At the AM05 level, Sb substituting for Po in NaLiPo (space group P4/nmm) (1 in 8) (remark: doubtful: it includes the strain energy of another functional's geometry) shows a substitution energy E$_{sub}$ of 1.6 eV.

According to r2SCAN meta-GGA, a Be-on-Cu substitution in stannite Cu$_{2}$CdSiTe$_{4}$ (space group I$\bar{4}$2m) (1 in 8) has a cell length a of 6.160 Å, a length of lattice vector c of 11.85 Å, a ⟨d⟩ from the doped site to its 4 NNs of 2.503 Å and a change in cell volume per atom of 0.284 %.

At the GGA-PBEsol level, neutral antisite Zr on the Hf sublattice in Hf$_{2}$Zr$_{3}$Sb$_{3}$ (space group P6$_{3}$/mcm) (32-atom cell) shows a DOS within ~0.4 eV of E$_{F}$ of 0.849 states/eV per atom.

According to r2SCAN meta-GGA, the (10-10) surface of NaN3 (space group R-3m) (10.5 Å film) has a γ$_{surf}$ of 0.5 J m⁻².

At the HSE06 hybrid DFT level, a sheet of Mo2STe3 (space group C2/m) (3 layers) shows a computed E$_{g}$ (direct) of 1.408 eV.

At the DFT-LDA level, the (001) surface of TeSe (space group P212121) (16.8 Å film) shows a CBM depth below vacuum of 4.4 eV.

According to mTASK, a (110)-oriented Ca$_{4}$AuZn surface (space group P4/mmm) (10.3 Å film) (remark: doubtful) has a DOS within ~0.2 eV of E$_{F}$ of 0.673 states/eV per atom.

At the optB88-vdW level, ScRhGaAl4 (space group P4/mmm) shows a DOS within ~0.4 eV of E$_{F}$ of 0.294 states/eV per atom.

At the r2SCAN meta-GGA level, a Cu-on-Ge substitution in A15 Mo$_{3}$Ge (1 in 8) (remark: doubtful) shows a substitution energy E$_{sub}$ of 0.7 eV.

At the DFT-LDA level, a Cd-on-Ag substitution (next to 6 Ag and 6 Pd) in Pd$_{4}$Ag$_{5}$ (space group I4/mmm) (1 in 15) (remark: doubtful: it includes the strain energy of another functional's geometry) shows a substitution energy E$_{sub}$ of -0.8 eV.

At the r2SCAN meta-GGA level, a (10$\bar{1}$0)-oriented MgLaRu surface (space group P$\bar{6}$2m) (12.5 Å film) shows a DOS within ~0.2 eV of E$_{F}$ of 0.505 states/eV per atom.

At the HISS level, ScZnGaO$_{4}$ (space group Imma) shows a computed widest band gap in the vicinity of the Fermi level of 5.486 eV and a computed energy gap between occupied and unoccupied states of 5.486 eV.

At the r2SCAN meta-GGA level, a Zn-on-Ag substitution (site 1 of 3) in SrAg$_{6}$As$_{2}$ (space group P4/mmm) (1 in 24) shows a cell length a of 4.269 Å, a length of lattice vector c of 9.853 Å, a ⟨d⟩ from the doped site to its 12 NNs of 2.886 Å and a change in cell volume per atom of -0.530 %.

According to r²SCAN+D3(BJ)-ATM+SOC, AuBiTe (space group P2$_{1}$3) has a computed E$_{gap}$ of 0.0 eV.

According to HSE06 hybrid DFT, a Cr-on-Ti substitution in hexagonal TiB$_{2}$ (12.5% Cr) has a DOS within ~0.4 eV of E$_{F}$ of 0.150 states/eV per atom, a spin polarization near the Fermi level of 31.38 %, a net spin magnetisation per cell of 2.138 Bohr magnetons and a maximum local spin moment of 2.413 Bohr magnetons.

According to GGA-PBEsol, a (101)-oriented Mn$_{2}$GeSe$_{4}$ surface (space group I$\bar{4}$2m) (15.2 Å film) (remark: not the ground state) has a γ$_{surf}$ of 0.4 J m⁻².

At the r2SCAN meta-GGA level, a film, in (010) orientation, of CaZrO$_{3}$ (about 10 Å thick (on the ordered crystal's own axes)) shows an ionisation energy of 3.2 eV.

According to HSE06 hybrid DFT, a (010)-oriented ThZrTiO$_{6}$ surface (space group Cm) (3.9 Å film) has a γ$_{surf}$ of 0.8 J m⁻².

At the DFT-LDA level, V$_{2}$Ru (space group Cmcm) (remark: doubtful: it includes the strain energy of another functional's geometry) shows a formation enthalpy of -0.3 eV atom⁻¹.

According to r²SCAN+D3(BJ)-ATM, a (010)-oriented Ta$_{2}$NbAsP$_{2}$ surface (space group Amm2) (10.0 Å film) (remark: doubtful) has a vacuum work function of 4.3 eV.

According to SOGGA11, WSi$_{3}$O$_{8}$ (space group C222) has a DOS within ~0.4 eV of E$_{F}$ of 0.469 states/eV per atom.

At the r2SCAN meta-GGA level, a (100)-oriented AgHg$_{2}$AlS$_{4}$ surface (space group I$\bar{4}$2m) (14.4 Å film) shows a γ$_{surf}$ of 0.4 J m⁻².

At the SCAN+rVV10 level, a Sb-on-Te substitution (site 1 of 3) in a sheet of ordered PtS$_{0.5}$Se$_{0.75}$Te$_{0.75}$ (1 in 6) (remark: doubtful: it includes the strain energy of another functional's geometry) shows a substitution energy E$_{sub}$ of 0.1 eV.

According to optB88-vdW, B3 BeS has a computed widest band gap in the vicinity of the Fermi level of 3.256 eV and a computed energy gap between occupied and unoccupied states of 3.256 eV. Experimentally, it has a band gap of 5.5 eV.